Computed values

Rb12BaSn5I12 [P3m1, No. 156] was studied in r²SCAN, where its shear modulus equals 7 GPa and its Young's modulus equals 17 GPa.

Ba3Y2O6 [I4/mmm] was studied in r²SCAN, where its electronic permittivity by r2SCAN equals 3.86.